α-TiCl3, freestanding sheet, thickness of 2 layers
functional: r2SCAN+rVV10
electron affinity χ: 5.06 eV

α-quartz SiO2 (space group P3121, No. 152), (0001)-oriented surface, 12.7 Å thick layer
functional: RPBE+D3
electron affinity χ: 4.26 eV
lab value: SiO2 (phase not stated): electron affinity 0.9 eV

O3-ScNaO2 (space group R-3m, No. 166), (11-20)-oriented surface, 7.9 Å thick layer
functional: RPBE
electron affinity χ: 0.75 eV

CdS (space group P63mc), (10-10) surface, 3.6 Å film
functional: WC
electron affinity χ: 3.73 eV
lab value: CdS (wurtzite, P63mc): electron affinity 4.73 eV

corundum-type Ga2O3, (0001)-oriented surface, 11.2 Å thick layer
functional: HSE06@PBE
electron affinity χ: 3.45 eV
lab value: Ga2O3 (C2/m): electron affinity 4 eV

ZnS (space group R3m, No. 160), (11-20)-oriented surface, 9.6 Å thick layer
functional: DFT (PBE)
electron affinity χ: 3.69 eV
lab value: ZnS (cubic, F-43m): electron affinity 3.9 eV (298 K)

HgCd2SeTe2 (space group P3m1, No. 156), (11-20)-oriented surface, 6.7 Å thick layer
functional: r2SCAN meta-GGA
electron affinity χ: 3.85 eV

SnGeO4 (space group Cmmm, No. 65), (100)-oriented surface, 6.5 Å thick layer
functional: DFT (PBEsol)
electron affinity χ: 7.02 eV

cubic ScN, (001)-oriented surface, 9.0 Å thick layer
functional: BLYP
electron affinity χ: 3.10 eV

Janus PtSSe, freestanding sheet, thickness of 3 layers
functional: r2SCAN meta-GGA
remark: doubtful
electron affinity χ: 5.81 eV

BaTe, (110) film, about 10 Å thick, with Cd for the outermost Ba
functional: DFT (PBEsol)
electron affinity χ: 5.31 eV

Ga2AlSbAs2 (space group I-4m2), (100) surface, 4.1 Å film
functional: optB88-vdW
electron affinity χ: 3.96 eV

SnSb2Te4 (space group R-3m, No. 166), freestanding sheet, thickness of 2 layers
functional: r2SCAN+rVV10
electron affinity χ: 4.22 eV

GaInSe2 (space group P63mc, No. 186), freestanding sheet, thickness of 2 layers
functional: DFT-LDA
remark: doubtful
electron affinity χ: 4.37 eV

HfSiC2, (11-20) slab, ~10 Å thick, indexed on the ordered crystal's axes, outermost Hf replaced by V
functional: DFT (PBEsol)
electron affinity χ: 4.37 eV

In2PSb (space group R3m, No. 160), (11-20)-oriented surface, 4.4 Å thick layer
functional: DFT (PBE)
electron affinity χ: 3.64 eV

Al3As2Sb (space group I-4m2, No. 119), (100)-oriented surface, 6.3 Å thick layer
functional: rSCAN
electron affinity χ: 5.08 eV

CdPbS2 (space group Pmn21, No. 31), (100)-oriented surface, 5.8 Å thick layer
functional: HSE06 hybrid DFT
electron affinity χ: 3.98 eV

SnGeSe2, sheet
functional: HSE06 hybrid DFT
remark: doubtful
electron affinity χ: 3.04 eV

BiOBr, sheet
functional: DFT (PBEsol)
electron affinity χ: 4.80 eV

gamma-AlH3, (010)-oriented surface, 11.0 Å thick layer
functional: DFT (PBEsol)
electron affinity χ: 3.45 eV

SnBaF6 (space group R-3, No. 148), (11-20)-oriented surface, 7.6 Å thick layer
functional: DFT (PBE)
electron affinity χ: 4.03 eV

ZrO2 (space group P42/nmc, No. 137), (100)-oriented surface, 9.1 Å thick layer
functional: PBE0@PBE
electron affinity χ: 1.13 eV
lab value: ZrO2 (phase not stated): electron affinity 2.4 eV

hexagonal La2O3 (space group P-3m1, No. 164), (0001)-oriented surface, 6.2 Å thick layer
functional: PBE+D3(BJ)
electron affinity χ: 1.80 eV
lab value: La2O3 (P-3m1): electron affinity 1.9 eV

Al3GaN4 (space group Cm, No. 8), (010)-oriented surface, 4.7 Å thick layer
functional: DFT (PBE)
electron affinity χ: 3.50 eV

TiSc2SiO7 (space group Cm, No. 8), (010)-oriented surface, 13.0 Å thick layer
functional: DFT (PBEsol)
electron affinity χ: 2.46 eV

CuPt-ordered Ga2AsSb, (11-20)-oriented surface, 8.5 Å thick layer
functional: WC
electron affinity χ: 3.86 eV

B4 MgO, (10-10)-oriented surface, 11.4 Å thick layer
functional: HSE06 hybrid DFT
electron affinity χ: 2.19 eV
lab value: MgO (Fm-3m): electron affinity 1 eV

Ga3P2Sb (space group Imm2, No. 44), (010)-oriented surface, 18.2 Å thick layer
functional: RPBE
electron affinity χ: 3.79 eV

AlIn4P4As (space group R3m, No. 160), (11-20)-oriented surface, 6.2 Å thick layer
functional: DFT (PBEsol)
electron affinity χ: 4.73 eV

B2NP, (11-20) slab, ~7 Å thick, indexed on the ordered crystal's axes, outermost P replaced by As
functional: r2SCAN+D4
electron affinity χ: 4.43 eV

rock-salt CsCl, (110)-oriented surface, 12.5 Å thick layer
functional: WC
electron affinity χ: 0.57 eV